Simulation summary

orthorhombic Sn$_4$PbSi$_3$ (Amm2, no. 38) was studied in HSE06 hybrid DFT (remark: doubtful: it includes the strain energy of another functional's geometry), where its E$_{form}$ equals 0.22 eV/atom.

Within vdW-DF2, tetragonal HfCd (P4/nmm, no. 129) is found to have an E$_{form}$ of -0.01 eV/atom.

Within DFT (PBEsol), orthorhombic InBi$_2$S$_4$ (Pbam, no. 55) is found to have an E$_{form}$ of -0.36 eV/atom.

VSeTe (P-3m1) was studied in r²SCAN+D3(BJ), where its E$_{form}$ equals -0.59 eV/atom.